yttrium-doped Ga<sub>0.75</sub>Sc<sub>0.25</sub>N, rocksalt phase, doping level 8.33% of cation sites, 0 GPa, Ga<sub>32</sub>Sc<sub>12</sub>Y<sub>4</sub>N<sub>48</sub> quasirandom supercell, single configuration | HSE06 on r2SCAN+rVV10 geometries (remark: not checked against measurements) | valence-band maximum relative to that of the wurtzite phase, aligned at the anions: 0.55 eV | lowest unoccupied level relative to that of the wurtzite phase, aligned at the anions: -0.42 eV
scandium-doped GaN, rocksalt phase, doping level 16.7% of cation sites, 0 GPa, Ga<sub>40</sub>Sc<sub>8</sub>N<sub>48</sub> quasirandom supercell, single configuration | HSE06 on r2SCAN+rVV10 geometries (remark: not checked against measurements) | valence-band maximum relative to that of the wurtzite phase, aligned at the anions: 0.50 eV | lowest unoccupied level relative to that of the wurtzite phase, aligned at the anions: -0.54 eV
chromium-doped AlN, rocksalt phase, doping level 16.7% of cation sites, 0 GPa, Al<sub>40</sub>Cr<sub>8</sub>N<sub>48</sub> quasirandom supercell, single configuration | HSE06 on r2SCAN+rVV10 geometries (remark: not checked against measurements; an electronic state is unsure) | valence-band maximum relative to that of the wurtzite phase, aligned at the anions: -1.04 eV | lowest unoccupied level relative to that of the wurtzite phase, aligned at the anions: 0.84 eV
cubic zinc-blende AlN with 33.3% of the cations substituted by Zn and 16.7% by Ta, 0 GPa, Al<sub>24</sub>Zn<sub>16</sub>Ta<sub>8</sub>N<sub>48</sub> quasirandom supercell, single configuration | HSE06 on r2SCAN+rVV10 geometries (remark: not checked against measurements) | valence-band maximum relative to that of the wurtzite phase, aligned at the anions: -0.05 eV | lowest unoccupied level relative to that of the wurtzite phase, aligned at the anions: -0.78 eV
scandium-doped AlN, rocksalt phase, doping level 33.3% of cation sites, 0 GPa, Al<sub>32</sub>Sc<sub>16</sub>N<sub>48</sub> quasirandom supercell, single configuration | HSE06 on r2SCAN+rVV10 geometries (remark: not checked against measurements) | valence-band maximum relative to that of the wurtzite phase, aligned at the anions: 1.14 eV | lowest unoccupied level relative to that of the wurtzite phase, aligned at the anions: -0.75 eV
erbium-doped AlN, rocksalt phase, doping level 41.7% of cation sites, 0 GPa, Al<sub>28</sub>Er<sub>20</sub>N<sub>48</sub> quasirandom supercell, single configuration | HSE06 on r2SCAN+rVV10 geometries (remark: not checked against measurements; 4f levels left out) | valence-band maximum relative to that of the wurtzite phase, aligned at the anions: 0.69 eV | lowest unoccupied level relative to that of the wurtzite phase, aligned at the anions: -0.59 eV
AlN, layered hexagonal, buckling suppressed by constraint, cation-site dopants Mg (16.7%) and V (8.33%), 0 GPa, Al<sub>36</sub>Mg<sub>8</sub>V<sub>4</sub>N<sub>48</sub> quasirandom supercell, single configuration | HSE06 on r2SCAN+rVV10 geometries (remark: not checked against measurements) | valence-band maximum relative to that of the wurtzite phase, aligned at the anions: 0.59 eV | lowest unoccupied level relative to that of the wurtzite phase, aligned at the anions: -0.50 eV
cubic zinc-blende Al<sub>0.67</sub>Sc<sub>0.33</sub>N with 4.17% of the cations substituted by Ca and 4.17% by Si, 0 GPa, Al<sub>28</sub>Sc<sub>16</sub>Si<sub>2</sub>Ca<sub>2</sub>N<sub>48</sub> quasirandom supercell, single configuration | HSE06 on r2SCAN+rVV10 geometries (remark: not checked against measurements) | valence-band maximum relative to that of the wurtzite phase, aligned at the anions: 0.13 eV | lowest unoccupied level relative to that of the wurtzite phase, aligned at the anions: -0.50 eV